Computed values

- LiTiS$_{2}$ (lithium titanium disulfide) (No. 166): DFT (r2SCAN) (remark: the magnetic order is undecided) net magnetization 0.2 μB per atom